tetragonal CaO2 (I4/mmm): calculated and measured properties

Lattice constant c
- calculated, DFT (PBE): 7.111 Å
- experiment: 5.91 Å (C11)
- experiment: 5.92 Å (C11)

Density
- calculated, DFT (PBE): 3.118 g/cm³
- experiment: 3.23 g/cm³

Lattice constant a
- calculated, DFT (PBE): 3.286 Å
- experiment: 5.01 Å (C11, CaC2 type, face-centred tetragonal cell)
- experiment: 3.54 Å (C11)
- experiment: 3.55 Å (C11)